HSE06 run on ZrTi2Ag3Zn3In3 in Cmm2 finished: computed band gap = 0.00 eV
HSE06 run on monoclinic RbO2Cl in C2/c finished: computed band gap = 4.70 eV
r2SCAN+D3(BJ)-ATM run on hexagonal LiI in P63/mmc finished: computed band gap = 4.55 eV [lab value: LiI (NaCl structure, Fm-3m): band gap 6.1 eV]
r2SCAN run on chalcopyrite ZnGeSb2, +3% biaxial strain parallel to (001) finished: computed band gap = 0.00 eV
OFR2 run on tetragonal SrIrNiP2 in I-4m2, at the lattice parameters of CaIrNiP2 finished: computed band gap = 0.00 eV
HSEsol run on chalcopyrite Ga0.5Al0.5As in I-42d finished: computed band gap = 2.01 eV
r2SCAN run on rhombohedral Mg3ZrRh4 in R-3m finished: computed band gap = 0.00 eV
HISS run on VMoGe4 in Cmmm finished: computed band gap = 0.00 eV
QSGW run on Sr3PbSe4 in Pmmm finished: computed band gap = 3.26 eV
HISS run on kesterite-type Cu2MnGeS4 finished: computed band gap = 2.82 eV [lab value: Cu2MnGeS4 (Pmn21): band gap 2.21 eV]
MVS run on rhombohedral ordered PbSe0.2Te0.8 in R-3m finished: computed band gap = 1.18 eV
HSE06 run on tetragonal Al2CO in P-4m2, +4.5% biaxial strain parallel to (001) finished: computed band gap = 2.62 eV